{"formula": "hafnium nickel sulfide HfNi₄S₄", "sg": "I4̄2m", "xc": "TASK", "calculated band gap [eV]": 0.00}
{"formula": "titanium niobium aluminum carbide TiNbAlC", "sg": "P3̄m1", "case": "P-3m1 order with 17% unlike pairs", "xc": "r2SCAN meta-GGA", "density [g/cm³]": 5.260, "mean distance to the nearest neighbour [Å]": 2.323, "lattice constant a [Å]": 3.072, "lattice constant c [Å]": 27.78}